Calculated properties

We ran HSE06 on rhombohedral PtNiSr3O6 (space group R-3c) and found that its magnetization M is 0.2 Bohr magnetons per atom.

When U2RhTl8 (space group P4/mmm) is calculated with PBEsol, the magnetization M is 0.4 Bohr magnetons per atom.